Computed values

1. amorphous SiO2 surface with 4.1 OH groups per square nanometer, reaction O-H* + SiMe2Cl2 → O-SiMe2Cl* + HCl (first ligand exchange), 1.45 nm² cell: HSE06-D3(BJ)//r2SCAN+rVV10 (remark: one patch of a glass that a learned potential made) lowest unoccupied orbital energy of the slab on the vacuum scale after the step, once any gaseous product has left -1.37 eV